Computed values

[r²SCAN molecular dynamics] Si0.5Ge0.5(100)-(2×1):H surface with one H bonded to each dimer atom, recoil ejection of GeH from the surface, kick 25° from the outward normal at a random open azimuth to the group GeH as a whole, which has 2 Ge-Ge and 1 Ge-Si bonds to the surface and whose Ge lies 1.45 Å below the highest atom, 1.22 nm² cell at 0 K, one trajectory after a recoil of 8.49 eV: net rise of the GeH over the first 156.62 fs = 3.51 Å, net rise of the GeH over the first 196.4 fs = 4.00 Å